| Compound | Symmetry | System | Theory | Remark | Result |
|---|---|---|---|---|---|
| hydroxylated bixbyite In2O3(111) surface with 3.4 bridging OH groups per nm² | - | surface In atom (bonded to 6 O; 1.2 Å below the surface's top heavy atom; one of 10 alike) | r2SCAN ΔSCF on r2SCAN+rVV10 geometries | - | In 3d5/2 chemical shift referenced to the substrate's own In 3d5/2 line 0.42 eV; initial-state contribution to the In 3d5/2 core-level shift relative to the substrate peak 0.24 eV; relaxation contribution to the In 3d5/2 chemical shift with respect to the substrate peak 0.18 eV |
| CO on (2×1) Si0.5Ge0.5(100) with the dimer dangling bonds saturated by hydrogen, one H per dimer atom | - | coverage 0.82 per nm², reacted: its C on 1 Ge and 1 Si, inserted into a surface bond, and in the surface 1 Ge-Si bond opened | RPBE-D3//r2SCAN+rVV10 | not checked against measurements; one random arrangement of the alloy; other products may be lower | E_ads for reactive adsorption from the gas phase (negative if exothermic) -0.14 eV |
| gas-phase reaction TeEt2 + H2O → TeEt(OH) + C2H6 | - | - | transition-state theory on PBE0-D3(BJ) | not checked against measurements; the barrier from the reactants' complex may be much higher | log10 of the effective first-order rate constant in s⁻¹ for 100 Pa of coreactant at 200 °C -25.1; log10 of the effective first-order rate constant in s⁻¹ for 100 Pa of coreactant at 300 °C -20.2; log10 of the effective first-order rate constant in s⁻¹ for 100 Pa of coreactant at 400 °C -16.8 |
| gaseous Co(CO)2(NO)(PH3) | - | name: dicarbonyl(nitrosyl)(phosphine)cobalt | ωB97X-D3(BJ) | - | Co–C interatomic distance (central atom to ligand) 1.827 Å; R_Co–N 1.684 Å; R_Co–P 2.223 Å; bond angle ∠(C–Co–C) 102 deg; θ(C–Co–N) 119 deg; θ(C–Co–P) 101 deg |
| monoclinic HfO2 | P21/c | interstitial C, net spin 1 μB at charge -1 and 0 μB at charge -2, in a metastable form at charge -1 | DD-r2SCAN | one charge is never the lowest (negative U); the host also self-traps holes; such values missed their lab check | PL FWHM (0 K, hole capture, initial charge -2) 0.53 eV |
| reaction Mo(N(CH3)2)4* + O* → Mo(CH3NCH2)(N(CH3)2)3* + OH* on Mo(111) | - | - | RPBE//rev-vdW-DF2 | this method puts whole depositions too far uphill | reaction energy at infinite separation of the adsorbed species -0.38 eV |
| reaction Al(Me-amd)* → Al* + Me-amd* on Al/Co-terminated CoAl(110) | - | Me-amd: N,N'-dimethylacetamidinate | harmonic transition-state theory on r2SCAN+rVV10//rev-vdW-DF2 | the same calculation in rev-vdW-DF2 missed its lab check on barriers; a much lower path may exist; DFT didn't follow the whole path; the slab's lower magnetic state isn't used | log10(kf/s⁻¹) at 200 °C -5.8; log10(kf/s⁻¹) at 300 °C -3.0; log10(kf/s⁻¹) at 400 °C -1.0; lg(k_rev/s⁻¹) at 300 °C, site-normalised, unit coverages 4.2 |
| LiTi3S6 | P-3m1 | r2SCAN structure | LAK + Boltzmann transport with a constant mean free path | the same calculation in r2SCAN missed its lab check; without dispersion, so weakly bound layers or chains may lie too far apart; so anisotropic that a polycrystal's value can lie far from the mean; numerically unsure, as it hardly conducts in one direction | apparent carrier concentration from the magnitude of the mean Hall coefficient at 295 K 0.760 ×10²² cm⁻³ |
| anatase cell of 8 TiO2 units in which aluminum replaces 2 of the titanium atoms and 1 oxygen atom is missing | - | lowest arrangement found, (001) film at -2% biaxial strain, space group P-1, the ideal anatase cell's axes a ≤ b, single domain at 0 K and fixed strain | DFT-PBEsol | the same calculation in r2SCAN+rVV10 missed its lab check; the anatase cell is partly reconstructed; functionals give different forms of the anatase cell; its symmetry isn't settled | average static dielectric constant 19.1; zero-frequency dielectric constant for E ⊥ film plane 18.9; total (electronic + ionic) dielectric constant along a 16.6; b-axis static dielectric constant 21.7; c-axis static dielectric constant 19.0 |
| self-trapped holes (a peroxide at charge +2) in amorphous In-Ga oxide (In:Ga = 2:1) | - | on atoms within a few Å of an O site at the top of the valence band, originally bonded to Ga at 1.86 Å, Ga at 1.87 Å, In at 2.15 Å, Fermi level at the conduction band minimum, against the perfect film | DFT-r2SCAN | a learned potential made the glass; not checked against measurements, and a related check on crystals missed; one site in one model | formation energy at charge +2 2.42 eV |
| cyclo[CH2CH2CH2CHCHCH] adsorbed on Ru/Si-terminated CsCl-type RuSi(110) | - | - | rev-vdW-DF2 | this method missed its lab check | formation energy relative to CH4(g) and H2(g) 4.83 eV |
| Pt5AgSi | P4/mmm | r2SCAN structure | r2SCAN with spin–orbit coupling + Boltzmann transport with a constant relaxation time | the same calculation in r2SCAN missed its lab check on Hall coefficients for a constant mean free path; the mean Hall coefficient's sign depends on the scattering that is assumed; may not be converged | ordinary Hall coefficient for B ∥ a and ωcτ ≪ 1 at 295 K (RH < 0 for electrons) -1.10 ×10⁻¹⁰ m³/C; low-field ordinary Hall coefficient RH at 295 K for B ∥ c -1.11 ×10⁻¹⁰ m³/C; direction-averaged ordinary low-field Hall coefficient RH at 295 K (negative for electrons) -1.11 ×10⁻¹⁰ m³/C |
| Si2N2O | Cmc21 | O on N's site next to a vacancy of Si, charge 0, spin 1/2, about C1 symmetry, nucleus: N with 1 N at 1.39 Å and 2 Si at 1.79 to 1.89 Å, 1.39 Å from the atom with the most spin | r2SCAN on HSE06 geometries | in a test radical the isotropic part was over 25% off the all-electron value | ¹⁴N Fermi contact hyperfine constant 21.1 MHz; dipolar hyperfine coupling T of ¹⁴N (A∥ = A_iso + 2T) 17.4 MHz |
| tetragonal (P42/nmc) Hf0.5Zr0.5O2 with Gd on 6.25% of the cation sites, Ce on 3.12% of the cation sites and compensating vacancies on 1.56% of the O sites | - | stress-free, one quasi-random Zr15Hf14Gd2CeO63 cell | HSE06 on r2SCAN+rVV10 geometries | not checked against measurements; 4f levels left out | HOMO offset relative to the polar orthorhombic Pca2_1 phase, with levels aligned at the anions -0.08 eV; CBO with respect to the polar Pca21 phase, aligned at the anions 0.29 eV |
| O vacancy with one H inside, in amorphous InZnO (cation ratio In:Zn = 1:5) | - | in charge state 0, with hydrogen bound to three zinc atoms (1.69, 1.74, 1.75 Å) and 2.36 Å from the nearest oxygen | DFT-r2SCAN | a learned potential made the glass | Bader charge on H -0.46 e |
| H3O⁺-promoted hydrolysis of the Si–N bond of the Si3N4 model cluster Si(NH2)2(OH)-NHSiH3 in water | - | plus 3 explicit H2O, etchant conc. 1 M, proceeding associatively | ωB97M-V/SMD//B3LYP-D4 | this method missed its lab check; probably overstates the barrier, as another protonated group would leave first; ωB97M-V's Si-N barriers are far below those from measured etch rates | Gibbs free energy barrier at 25 °C (largest rise from the reactants or any preceding minimum) 60.5 kJ mol⁻¹; log10 of the pseudo-first-order Eyring rate constant per bond in s⁻¹ at 25 °C and 1 mol/L etchant 2.2 |
| a-In–Ga–Zn–O with cation ratio In:Ga:Zn = 5:1:6 | - | In atom (bonded to 6 O; to 5 O without the defect; 3.68 Å from the defect) at an O vacancy holding one H (charge -1; as H on metal; the missing O was bonded to 2 In and 2 Zn; nearest metals Zn at 2.0 Å, Zn at 2.1 Å, In at 2.1 Å, In at 2.3 Å and In at 3.7 Å) | LAK on r2SCAN geometries | such values missed their lab check, which had only other elements; a learned potential made the glass; metals trap two of the electrons, and in HSE06 such forms are almost never as stable as charge +1; includes a lasting rearrangement of the glass | nuclear quadrupole interaction constant C_Q(¹¹⁵In) -295 MHz |
| reaction Ru(hfac)* + O* → Ru(CF3C(O)CC(CF3)O)* + OH* on Ru(0001) | - | hfac: hexafluoroacetylacetonate | harmonic transition-state theory on rev-vdW-DF2 | this method missed its lab check on barriers; the barrier may be far too high, as the path may not begin at the reactant's lowest pose | base-10 logarithm of the per-site forward rate constant in s⁻¹ at 200 °C and unit coverages -1.3; base-10 logarithm of the per-site forward rate constant in s⁻¹ at 300 °C and unit coverages 1.3; base-10 logarithm of the per-site forward rate constant in s⁻¹ at 400 °C and unit coverages 3.1; lg(k_rev/s⁻¹) at 300 °C, site-normalised, unit coverages 4.5 |
| Al adatom on freestanding pristine 1H-MoS2 monolayer, biaxially stretched by 2% | - | - | RPBE on r2SCAN+rVV10 geometries | not checked against measurements | Eb for penetration through the sheet, from the landing site 3.06 eV |
| gaseous Ti(OiPr)2 | - | name: diisopropoxotitanium | binary-encounter-Bethe (BEB) theory on Hartree-Fock orbitals with an ωB97M-V threshold | not checked against measurements; Hartree-Fock's electronic state may differ from DFT's | total cross section for ionization by electron impact at 50 eV 20.7 Å²; total cross section for ionization by electron impact at 70 eV 22.3 Å²; total cross section for ionization by electron impact at 100 eV 22.1 Å²; total cross section for ionization by electron impact at 200 eV 18.0 Å²; total cross section for ionization by electron impact at 500 eV 10.8 Å²; total cross section for ionization by electron impact at 1000 eV 6.58 Å² |
| gas-phase reaction SbH2(NHMe) → SbH + MeNH2 | - | - | transition-state theory on r2SCAN-D4//PBE0-D3(BJ) | not checked against measurements; the products need a change of spin | base-10 logarithm of the high-pressure limiting rate constant (in s⁻¹) at 200 °C -5.3; base-10 logarithm of the high-pressure limiting rate constant (in s⁻¹) at 300 °C -2.0; base-10 logarithm of the high-pressure limiting rate constant (in s⁻¹) at 400 °C 0.3 |
| vapor-phase ligand metathesis of MoF6 with AlH3 giving MoHF5 and AlH2F | - | - | transition-state theory with Eckart tunneling on ωB97M-V//ωB97X-D3(BJ) | not checked against measurements; overstated, as the saddle lies below the reactants | log₁₀[k∞(100 °C)/(cm³ molec⁻¹ s⁻¹)] -12.4; log₁₀[k∞(200 °C)/(cm³ molec⁻¹ s⁻¹)] -12.3; log₁₀[k∞(300 °C)/(cm³ molec⁻¹ s⁻¹)] -12.3; log₁₀[k∞(400 °C)/(cm³ molec⁻¹ s⁻¹)] -12.3 |
| wurtzite beryllia | - | Sb_{Be}, direction-averaged, q = +1, n_def = 1e20 cm⁻³, carrier-phonon scattering not included | r2SCAN + T-matrix and Boltzmann transport | this method missed its lab check on dopants that give free carriers; the defect's scattering is probably a little low | lattice thermal conductivity at room temperature with defect scattering from force-constant changes only 114 W/mK |
| interstitial H in amorphous In-Ga-Zn oxide (In:Ga:Zn = 4:1:1) | - | mean over sites | HSE06 + transition-state theory with r2SCAN prefactors | a learned potential made the glass; not checked against measurements; only 5 of 28 sites gave a value; in r2SCAN it would probably ionise first at most sites; a larger cell would probably lower r2SCAN's barrier at most sites | log10 of the rate in Hz at 100 °C for the lowest-barrier hop that takes H off a metal and into a hydroxyl, charge -1 -2.1; log10 of the rate in Hz at 250 °C for the lowest-barrier hop that takes H off a metal and into a hydroxyl, charge -1 2.4; log10 of the rate in Hz at 400 °C for the lowest-barrier hop that takes H off a metal and into a hydroxyl, charge -1 4.9 |